Simulation summary

HSE06 run on KNa2VO4 in I-42m, Hg substituting for Na, 1 in 8 finished: substitution energy = 3.8 eV
PBEsol run on NaAgGa₂Se₄ in #82 finished: hole mass (harmonic mean over directions) = 0.312 m_e, shear modulus (Hill average) = 11.33 GPa, Young's modulus (Hill average) = 31.43 GPa, highest zone-centre vibration of the computed cell = 253.4 cm⁻¹, Poisson's ratio (Hill average) = 0.387, longitudinal speed of sound in a polycrystal = 3.591 km/s
DD-r2SCANH run on MoBr₃ in #59, neutral point defect Cuᵢ, 32-atom cell (remark: doubtful: the k-mesh, or the interpolation on it, may be too coarse) finished: computed widest gap near the Fermi level = 1.630 eV, net spin moment of the cell = 1 μB
PET-MAD-S 1.6 (machine-learned potential) run on LiCd₂GaTe₄ in #121 finished: elastic constant C44 = 20.05 GPa, highest zone-centre vibration of the computed cell = 309.9 cm⁻¹, Poisson's ratio (Hill average) = 0.318, longitudinal speed of sound in a polycrystal = 3.140 km/s, transverse speed of sound in a polycrystal = 1.623 km/s, elastic Debye temperature = 169.5 K
MACE-MPA-0 (machine-learned potential) run on Hf₈Ru₂CoRh in #139 finished: volume = 18 Å³/atom
r2SCAN+D4 run on Na₃PoF in #221, neutral point defect V_{Na}, 40-atom cell, from the pure elements finished: defect formation energy = 2.4 eV
vdW-DF-cx run on TiTa₂NbC₄ in #123, neutral point defect Ta_{Nb}, 32-atom cell finished: density of states within about 0.4 eV of the Fermi level = 0.320 states/eV per atom
r2SCAN+rVV10 run on Mg₂MnO₃ in #12, point defect In_{Mg}, 1 in 8 (remark: doubtful: it includes the strain energy of another functional's geometry) finished: substitution energy = 5.3 eV
PBEsol run on Sr₃ZrAl₂O₉ in #164, point defect Zn_{Al}, 1 in 4 finished: density of states within about 0.4 eV of the Fermi level = 0.642 states/eV per atom
MACE-MPA-0 (machine-learned potential) run on 6R-TaSe₂ in #160, point defect Ti_{Ta} (site 1 of 2), 1 in 8 (remark: doubtful: it includes the strain energy of another functional's geometry) finished: substitution energy = -1.1 eV
BEEF-vdW run on IrPb in Cmcm finished: computed band gap = 0.0 eV
r2SCAN+D3(BJ) run on In₂Te₃ in #1, sheet, 1 layer finished: ionization energy = 5.3 eV
optB88-vdW run on AgAuCuGa₂ in #42 finished: density of states within about 0.4 eV of the Fermi level = 0.294 states/eV per atom
r2SCAN run on Cs₂GeBr₃Cl₂I in #8 finished: transverse speed of sound in a polycrystal = 1.242 km/s, elastic Debye temperature = 124.8 K
PBEsol run on RhNiAl2 in Fm-3m finished: volume = 13 Å³/atom
r2SCAN+D4 run on In₃Al₄As₄Sb₃ in #8, neutral point defect In_{Sb} (site 1 of 3), 42-atom cell, from the pure elements (remark: doubtful: it includes the strain energy of another functional's geometry) finished: defect formation energy = 2.1 eV